Calculated properties

Within HSE06 on r2SCAN geometries, a Ga atom (bonded to 4 O; 3.46 Å from the defect) at an O vacancy (charge 0; the missing O was bonded to 2 Ga and 2 Zn; nearest metals Ga at 1.5 Å, Zn at 1.5 Å, Ga at 1.9 Å, Zn at 2.9 Å and Ga at 3.5 Å) in amorphous ternary oxide containing gallium and zinc in a mole ratio of 1 to 2 (remark: such values missed their lab check; a learned potential made the glass) is found to have a ⁷¹Ga quadrupole coupling C_Q (eQV_zz/h) of 14.0 MHz.
amorphous tin zinc oxide (Sn:Zn = 1:1 in atomic ratio) with interstitial hydrogen (charge -1, as a hydroxyl whose O is bonded to Sn at 2.09 Å, Zn at 2.10 Å, with the next O 2.63 Å from H) was studied in DFT-r2SCAN (remark: a learned potential made the glass; this method's wavenumbers just missed their lab check), where its harmonic O-H stretching frequency equals 3377 cm-1, its R_O-H equals 0.979 angstrom and its H Bader charge equals 0.51 e.
B* on Si-terminated NbSi2(10-12) (1.0 B atoms/nm², most stable site) was studied in rev-vdW-DF2, where its B vibrational frequency (lowest of three modes, frozen lattice) equals 374 cm-1, its middle of the three vibrational frequencies of B (host atoms fixed) equals 550 cm-1 and its frequency ν of the stiffest of the three localized B modes with the host held fixed equals 642 cm-1.
Within DFT-HSE06, a nearest-neighbor N_O–N_O pair in rutile GeO2 (charge 0, spin 1, about C2h symmetry, nucleus: O with 3 Ge at 1.86 to 1.91 Å, 2.89 Å from the atom with the most spin, mean of 4 alike) is found to have a ¹⁷O HFC principal value A_ii (lowest in magnitude) of 1.11 MHz, a ¹⁷O HFC principal value A_ii (second largest in magnitude) of 1.37 MHz, a ¹⁷O HFC principal value A_ii (greatest in magnitude) of 1.69 MHz and a core correction A_1c to the ¹⁷O Fermi-contact hyperfine coupling of -0.21 MHz.